| Crystal | Space group | Functional | Remark | Energy of formation [eV/atom] |
|---|---|---|---|---|
| ZrLa₂SrO₆ | R3, #146 | LDA | doubtful: it includes the strain energy of another functional's geometry | -3.64 |
| NbY₄N₅ | I4, #79 | r2SCAN+SOC | doubtful: it includes the strain energy of another functional's geometry | -1.78 |
| WTaCN | P6̄m2, #187 | PET-OMAD-S (machine-learned potential) | - | -0.63 |
| Sn₆CuAu₃Pd₂ | P3̄m1, #164 | PET-OMat-S (machine-learned potential) | - | -0.28 |